* Li in Immm, Ti_Li defect, 1 in every 48 substituted: DFT-HSE06 DOS within ~0.4 eV of E_F 0.394 states/eV per atom, spin polarization near the Fermi level 2.47 %, total magnetic moment per cell 3.031 μ_B, largest on-site spin moment 2.191 μ_B
* CuSO4 in P-42c: LDA+U DOS within ~0.4 eV of E_F 0.110 states/eV per atom, spin polarization near the Fermi level -30.35 %, largest on-site spin moment 0.715 μ_B [measured: CuSO4 (CuSO4 type, Pnma): ordered moment 0.8 μB (for Cu, neutron diffraction)]
* TiS in P-6m2: GFN1-xTB (tight binding) DOS within ~0.4 eV of E_F 2.472 states/eV per atom
* Nb5Se4 in I4/m, Y substituting for Nb (7-fold site), 1 in 15: DFT-HSE06 DOS within ~0.4 eV of E_F 0.391 states/eV per atom
* CoHfSi in Pnma, neutral Si_Hf defect, supercell of 24 atoms: DFT-HSE06 DOS within ~0.4 eV of E_F 0.462 states/eV per atom
* Mg7YZn5 in C2, Cd substituting for Zn (12-fold site), 1 in 10: DFT (LDA) DOS within ~0.4 eV of E_F 0.337 states/eV per atom
* Ga3Ir2Sc3 in P31m: DFT-HSE06 DOS within ~0.4 eV of E_F 0.480 states/eV per atom
* Zr5Si3N in P-31m, neutral V_Zr defect (17-fold site), supercell of 54 atoms: DFT-r2SCAN DOS within ~0.4 eV of E_F 0.420 states/eV per atom
* Nb5Mo4Al in P4/mmm, neutral C interstitial, 40-atom cell: DFT-PBEsol DOS within ~0.4 eV of E_F 0.688 states/eV per atom
* Mg5CuNi2O8 in P4/mmm, neutral O vacancy (next to 2 Mg and 4 Ni), 32-atom cell: DFT-PBEsol DOS within ~0.4 eV of E_F 0.266 states/eV per atom, spin polarization near the Fermi level -7.87 %, total magnetic moment per cell 3.099 μ_B, largest on-site spin moment 1.132 μ_B
* Rh6IrSc in Fm-3m, neutral V_Sc defect, supercell of 32 atoms: r2SCAN+SOC DOS within ~0.4 eV of E_F 0.949 states/eV per atom
* Zr4SnSe5Te5 in P3m1, neutral Se vacancy (site 2 of 5), 45-atom cell: r2SCAN+D3(BJ) DOS within ~0.4 eV of E_F 0.311 states/eV per atom
* Pd6ZrSc in P4/mmm, Ti_Zr defect, 1 in every 4 substituted: DFT-r2SCAN (remark: doubtful) DOS within ~0.4 eV of E_F 0.338 states/eV per atom
* Ni7Mo in Fm-3m, neutral Ni_Mo defect, supercell of 32 atoms: optPBE-vdW DOS within ~0.4 eV of E_F 1.558 states/eV per atom, spin polarization near the Fermi level -25.13 %, total magnetic moment per cell 7.889 μ_B, largest on-site spin moment 0.590 μ_B
* NiSrSi in P4/nmm, neutral V_Sr defect, supercell of 24 atoms: DFT-r2SCAN DOS within ~0.4 eV of E_F 0.681 states/eV per atom
* Al5Cu5Ag2 in P3m1, Au_Ag defect (next to 9 Ag and 3 Cu), 1 in every 8 substituted: mTASK DOS within ~0.4 eV of E_F 0.269 states/eV per atom
* Nb5Mn in P4/mmm, neutral Nb vacancy (next to 4 Mn and 10 Nb), 24-atom cell: BEEF-vdW DOS within ~0.4 eV of E_F 1.154 states/eV per atom
* CaTl3 in Pm-3m, neutral Tl vacancy, 32-atom cell: HSE12s (remark: doubtful) DOS within ~0.4 eV of E_F 0.526 states/eV per atom
* Ag4Zn2Al in Cmmm, neutral Ag interstitial, 28-atom cell: DFT-PBEsol (remark: doubtful: the cells may differ in a second way, such as a distortion that only some of them made, so their differences needn't come from the stated change) DOS within ~0.4 eV of E_F 0.259 states/eV per atom
* Ta2Si in I4/mcm, K_Ta defect, 1 in every 16 substituted: HISS DOS within ~0.4 eV of E_F 0.378 states/eV per atom
* ZrHf3Se7Te in P3m1, neutral V_Hf defect (site 2 of 3), supercell of 36 atoms: optB86b-vdW DOS within ~0.4 eV of E_F 0.347 states/eV per atom
* Co6Zr2B in Fm-3m, neutral Zr_Co defect, supercell of 36 atoms: DFT-HSE06 DOS within ~0.4 eV of E_F 0.254 states/eV per atom, spin polarization near the Fermi level 5.67 %, total magnetic moment per cell 18.41 μ_B, largest on-site spin moment 1.560 μ_B
* GdPt2Si2 in P4/nmm, Co substituting for Pt (5-fold site), 12.5% Co: DFT-PBEsol DOS within ~0.4 eV of E_F 0.548 states/eV per atom, spin polarization near the Fermi level -12.69 %, total magnetic moment per cell 28.17 μ_B, largest on-site spin moment 6.995 μ_B
* Y2ScZr3N6 in C2/m, neutral N interstitial, 36-atom cell: r2SCAN+D3(BJ) DOS within ~0.4 eV of E_F 0.236 states/eV per atom
* Os2USi2 in C2/m, neutral V_Si defect, supercell of 30 atoms: DFT-PBEsol DOS within ~0.4 eV of E_F 1.219 states/eV per atom, spin polarization near the Fermi level 3.15 %, total magnetic moment per cell 0.996 μ_B, largest on-site spin moment 1.591 μ_B
* Mo2HfN3 in P6322, neutral V_Mo defect (site 2 of 2), supercell of 36 atoms: r2SCAN+D3(BJ) DOS within ~0.4 eV of E_F 0.371 states/eV per atom
* Zn6CuRh in Pmm2: HSE12s DOS within ~0.4 eV of E_F 0.242 states/eV per atom
* Rh3Ru4 in P63/m: DFT-PBEsol DOS within ~0.4 eV of E_F 1.002 states/eV per atom, Voigt–Reuss–Hill shear modulus 168.7 GPa, Young's modulus (Voigt–Reuss–Hill average) 431.5 GPa, elastic stiffness coefficient c11 574.8 GPa, elastic stiffness coefficient c12 197.6 GPa, elastic stiffness coefficient c13 183.1 GPa
* La3CaTe4 in Cmmm, neutral Ca_i defect, supercell of 32 atoms: MVS DOS within ~0.4 eV of E_F 0.566 states/eV per atom
* AlNb4GeC2 in P-6m2, neutral V_Nb defect (site 2 of 2), supercell of 32 atoms: DFT-r2SCAN DOS within ~0.4 eV of E_F 0.445 states/eV per atom
* Nb4Si4BiSb3 in I4mm: SG4 DOS within ~0.4 eV of E_F 0.251 states/eV per atom
* NbMo15 in Pm-3m, neutral B interstitial, 32-atom cell: BEEF-vdW DOS within ~0.4 eV of E_F 0.658 states/eV per atom